Computed values

PET-OMAD-S (machine-learned potential) gives scandium gallium aluminum nitride (ScGa4AlN6) (space group P3m1) an average volume per atom of 11.7 Å3/atom. HSEsol predicts that KLaHgBr6 (space group P312) (at 1 GPa) has an average volume per atom of 34.5 Å3/atom.